Simulation summary

monoclinic AgIn intermetallic in C2/m
functional: PBE+D3(BJ)
atomic volume: 21 Å³ per atom

TaMoSe4, sheet, on the lattice of TaMoS4
functional: GGA-PBEsol
density of states within about 0.2 eV of the Fermi energy: 0.767 states/eV per atom